First-principles data

## O-doped Σ17(530)[001] symmetric tilt grain boundary in bcc W, 1.14 solute atoms per nm²
RPBE results
remark: the same calculation in r2SCAN missed its lab check
segregation energy from its most stable site in bulk W (negative if bound) (most stable site): -2.75 eV